Calculated properties

Calculations on B at an interstitial site (B_i) in silicon (Si) (charge -1, atom: B with 4 Si at 1.94 to 2.10 Å, part of the defect) with PBEsol ΔSCF on r2SCAN geometries (remark: such values missed their lab check, which had only other elements; one k-point can split like atoms by about 0.3 eV) yield a B 1s core-level shift with respect to B_Si in the -1 charge state of -0.49 eV.